gold scandium tin sulfide (AuScSnS$_3$) [Cmcm]; r2SCAN; elastic tensor component C$_{11}$: 87.9 GPa; elastic tensor component C$_{12}$: 32.3 GPa; elastic tensor component C$_{13}$: 33.3 GPa; elastic tensor component C$_{22}$: 64.0 GPa; elastic tensor component C$_{23}$: 34.0 GPa; elastic tensor component C$_{33}$: 185 GPa
Mn$_3$OF$_5$ [C2/m]; r²SCAN+U; elastic tensor component C$_{11}$: 187 GPa; elastic tensor component C$_{12}$: 62.9 GPa; elastic tensor component C$_{13}$: 112 GPa; elastic tensor component C$_{22}$: 171 GPa; elastic tensor component C$_{23}$: 57.3 GPa; elastic tensor component C$_{33}$: 194 GPa
NH$_4$VO$_2$(HPO$_4$) [Pca2$_1$]; r²SCAN+rVV10; elastic tensor component C$_{44}$: 19.0 GPa; elastic tensor component C$_{55}$: 10.9 GPa; elastic tensor component C$_{66}$: 11.4 GPa
Hf$_8$C$_4$ON$_3$ [R$\bar{3}$m]; r2SCAN; elastic tensor component C$_{11}$: 500 GPa; elastic tensor component C$_{12}$: 129 GPa; elastic tensor component C$_{13}$: 140 GPa; elastic tensor component C$_{33}$: 469 GPa; elastic tensor component C$_{44}$: 190 GPa; elastic tensor component C$_{14}$: -14.5 GPa
molybdenum oxide (MoO$_3$) [P$\bar{1}$]; r2SCAN; elastic tensor component C$_{11}$: 98.5 GPa; elastic tensor component C$_{12}$: 36.8 GPa; elastic tensor component C$_{13}$: 23.9 GPa; elastic tensor component C$_{22}$: 62.0 GPa; elastic tensor component C$_{23}$: 17.4 GPa; elastic tensor component C$_{33}$: 67.5 GPa
C$_{28}$H$_{22}$Cl$_4$N$_2$Pt [P$\bar{1}$]; r²SCAN+rVV10; elastic tensor component C$_{11}$: 12.9 GPa; elastic tensor component C$_{12}$: 7.3 GPa; elastic tensor component C$_{13}$: 8.5 GPa; elastic tensor component C$_{22}$: 24.8 GPa; elastic tensor component C$_{23}$: 9.0 GPa; elastic tensor component C$_{33}$: 24.6 GPa
KLiPO$_3$F·H$_2$O [P2$_1$/c]; r2SCAN; elastic tensor component C$_{44}$: 20.8 GPa; elastic tensor component C$_{55}$: 12.6 GPa; elastic tensor component C$_{66}$: 8.8 GPa; elastic tensor component C$_{15}$: -2.1 GPa; elastic tensor component C$_{25}$: 2.5 GPa; elastic tensor component C$_{35}$: 6.4 GPa
NbV2Si6 [C222]; r2SCAN; elastic tensor component C$_{44}$: 143 GPa; elastic tensor component C$_{55}$: 142 GPa; elastic tensor component C$_{66}$: 154 GPa
C6H10CdCl4N2 [P21/c]; r²SCAN+rVV10; elastic tensor component C$_{11}$: 43.5 GPa; elastic tensor component C$_{12}$: 21.3 GPa; elastic tensor component C$_{13}$: 23.8 GPa; elastic tensor component C$_{22}$: 28.0 GPa; elastic tensor component C$_{23}$: 20.2 GPa; elastic tensor component C$_{33}$: 32.5 GPa
LaCuGa intermetallic [C2/m]; r2SCAN; elastic tensor component C$_{11}$: 84.7 GPa; elastic tensor component C$_{12}$: 45.1 GPa; elastic tensor component C$_{13}$: 27.7 GPa; elastic tensor component C$_{22}$: 138 GPa; elastic tensor component C$_{23}$: 44.1 GPa; elastic tensor component C$_{33}$: 101 GPa
K2YBiTe4 [P2/m]; r²SCAN+rVV10; elastic tensor component C$_{11}$: 62.5 GPa; elastic tensor component C$_{12}$: 16.1 GPa; elastic tensor component C$_{13}$: 20.2 GPa; elastic tensor component C$_{22}$: 61.0 GPa; elastic tensor component C$_{23}$: 19.7 GPa; elastic tensor component C$_{33}$: 45.4 GPa
LaTi2Sn [Cmcm]; r2SCAN; elastic tensor component C$_{44}$: 49.4 GPa; elastic tensor component C$_{55}$: 77.4 GPa; elastic tensor component C$_{66}$: 47.2 GPa
Li2Sn(OH)6 [P21/c]; r2SCAN; elastic tensor component C$_{44}$: 28.7 GPa; elastic tensor component C$_{55}$: 34.1 GPa; elastic tensor component C$_{66}$: 19.3 GPa; elastic tensor component C$_{15}$: -1.3 GPa; elastic tensor component C$_{25}$: -0.6 GPa; elastic tensor component C$_{35}$: -3.1 GPa
terbium ruthenium boride (TbRuB$_2$) [Pnma]; r2SCAN; elastic tensor component C$_{11}$: 325 GPa; elastic tensor component C$_{12}$: 90.3 GPa; elastic tensor component C$_{13}$: 128 GPa; elastic tensor component C$_{22}$: 376 GPa; elastic tensor component C$_{23}$: 136 GPa; elastic tensor component C$_{33}$: 329 GPa
β-NiB$_4$O$_7$; r²SCAN+U; elastic tensor component C$_{44}$: 166 GPa; elastic tensor component C$_{55}$: 159 GPa; elastic tensor component C$_{66}$: 125 GPa
Ti10CoSnSb4 [I422]; r2SCAN; elastic tensor component C$_{11}$: 242 GPa; elastic tensor component C$_{12}$: 95.9 GPa; elastic tensor component C$_{13}$: 64.6 GPa; elastic tensor component C$_{33}$: 208 GPa; elastic tensor component C$_{44}$: 52.1 GPa; elastic tensor component C$_{66}$: 88.1 GPa
Y$_3$AsSe$_2$ [Immm]; r2SCAN; elastic tensor component C$_{11}$: 142 GPa; elastic tensor component C$_{12}$: 25.1 GPa; elastic tensor component C$_{13}$: 74.8 GPa; elastic tensor component C$_{22}$: 205 GPa; elastic tensor component C$_{23}$: 26.7 GPa; elastic tensor component C$_{33}$: 134 GPa
C$_3$H$_9$ClN$_2$O$_2$ [P2$_1$]; r²SCAN+rVV10; elastic tensor component C$_{44}$: 3.6 GPa; elastic tensor component C$_{55}$: 5.7 GPa; elastic tensor component C$_{66}$: 10.4 GPa; elastic tensor component C$_{15}$: 1.4 GPa; elastic tensor component C$_{25}$: 1.1 GPa; elastic tensor component C$_{35}$: 4.8 GPa
silver tin selenide (AgSn$_4$Se$_5$) [I4/m]; r²SCAN+rVV10; elastic tensor component C$_{11}$: 99.4 GPa; elastic tensor component C$_{12}$: 43.9 GPa; elastic tensor component C$_{13}$: 31.2 GPa; elastic tensor component C$_{33}$: 133 GPa; elastic tensor component C$_{44}$: 14.6 GPa; elastic tensor component C$_{66}$: 23.5 GPa
LaY$_2$Co$_2$ intermetallic [C2/c]; r2SCAN; elastic tensor component C$_{11}$: 47.2 GPa; elastic tensor component C$_{12}$: 39.6 GPa; elastic tensor component C$_{13}$: 20.5 GPa; elastic tensor component C$_{22}$: 61.2 GPa; elastic tensor component C$_{23}$: 40.5 GPa; elastic tensor component C$_{33}$: 81.7 GPa
TiAuGa2 [P4/mmm]; r2SCAN; elastic tensor component C$_{11}$: 187 GPa; elastic tensor component C$_{12}$: 114 GPa; elastic tensor component C$_{13}$: 96.1 GPa; elastic tensor component C$_{33}$: 197 GPa; elastic tensor component C$_{44}$: 53.6 GPa; elastic tensor component C$_{66}$: 64.3 GPa
Cr(SO$_4$)F [P$\bar{1}$]; r²SCAN+U; elastic tensor component C$_{24}$: 3.7 GPa; elastic tensor component C$_{25}$: -13.7 GPa; elastic tensor component C$_{26}$: -1.8 GPa; elastic tensor component C$_{34}$: -16.4 GPa; elastic tensor component C$_{35}$: 1.9 GPa; elastic tensor component C$_{36}$: -11.2 GPa
Ca6MgAl2 [Immm]; r2SCAN; elastic tensor component C$_{44}$: 12.4 GPa; elastic tensor component C$_{55}$: 16.3 GPa; elastic tensor component C$_{66}$: 19.4 GPa
Zr$_2$N$_2$S [P6$_3$/mmc]; r2SCAN; elastic tensor component C$_{11}$: 281 GPa; elastic tensor component C$_{12}$: 150 GPa; elastic tensor component C$_{13}$: 101 GPa; elastic tensor component C$_{33}$: 274 GPa; elastic tensor component C$_{44}$: 82.1 GPa
dysprosium nickel boride (Dy$_2$Ni$_3$B$_6$) [Cmmm]; r2SCAN; elastic tensor component C$_{44}$: 154 GPa; elastic tensor component C$_{55}$: 171 GPa; elastic tensor component C$_{66}$: 147 GPa
MgV$_6$O$_5$F$_{19}$ [P1]; r²SCAN+U+rVV10; elastic tensor component C$_{24}$: -5.6 GPa; elastic tensor component C$_{25}$: 1.2 GPa; elastic tensor component C$_{26}$: -3.3 GPa; elastic tensor component C$_{34}$: 1.6 GPa; elastic tensor component C$_{35}$: 1.2 GPa; elastic tensor component C$_{36}$: -2.2 GPa
SrMg4Pt [Pmma]; r2SCAN; elastic tensor component C$_{11}$: 59.2 GPa; elastic tensor component C$_{12}$: 34.7 GPa; elastic tensor component C$_{13}$: 26.4 GPa; elastic tensor component C$_{22}$: 68.1 GPa; elastic tensor component C$_{23}$: 29.9 GPa; elastic tensor component C$_{33}$: 58.2 GPa
barium strontium zinc selenide (BaSrZnSe$_3$) [Pnma]; r²SCAN+rVV10; elastic tensor component C$_{11}$: 76.4 GPa; elastic tensor component C$_{12}$: 30.4 GPa; elastic tensor component C$_{13}$: 33.2 GPa; elastic tensor component C$_{22}$: 82.6 GPa; elastic tensor component C$_{23}$: 21.7 GPa; elastic tensor component C$_{33}$: 80.6 GPa
Mg4SnN4 [P-1]; r2SCAN; elastic tensor component C$_{11}$: 226 GPa; elastic tensor component C$_{12}$: 51.8 GPa; elastic tensor component C$_{13}$: 72.5 GPa; elastic tensor component C$_{22}$: 239 GPa; elastic tensor component C$_{23}$: 57.7 GPa; elastic tensor component C$_{33}$: 243 GPa
gold indium telluride (AuIn$_5$Te$_8$) [P$\bar{4}$2m]; r²SCAN+rVV10; elastic tensor component C$_{11}$: 42.9 GPa; elastic tensor component C$_{12}$: 26.7 GPa; elastic tensor component C$_{13}$: 23.3 GPa; elastic tensor component C$_{33}$: 42.6 GPa; elastic tensor component C$_{44}$: 19.8 GPa; elastic tensor component C$_{66}$: 24.3 GPa
C$_{16}$H$_{12}$CoN$_8$ [P$\bar{1}$]; r²SCAN+rVV10; elastic tensor component C$_{24}$: 17.3 GPa; elastic tensor component C$_{25}$: 8.6 GPa; elastic tensor component C$_{26}$: 19.3 GPa; elastic tensor component C$_{34}$: 9.8 GPa; elastic tensor component C$_{35}$: 8.5 GPa; elastic tensor component C$_{36}$: 8.7 GPa
Sc$_5$Ga intermetallic [Cmmm]; r2SCAN; elastic tensor component C$_{44}$: 53.8 GPa; elastic tensor component C$_{55}$: 53.6 GPa; elastic tensor component C$_{66}$: 55.7 GPa